DFT results

- Mg3BeCd2Se6 (P1): HSE06 excess enthalpy over a mechanical mixture of Cc Be₂CdSe₃ and Cc Mg₂CdSe₃ 14.82 meV atom⁻¹
- magnesium beryllium cadmium selenide MgBe₃Cd₂Se₆ (P1): TPSSh (remark: doubtful: it includes the strain energy of another functional's geometry) excess enthalpy over a mechanical mixture of Cc Be₂CdSe₃ and Cc Mg₂CdSe₃ 21.55 meV atom⁻¹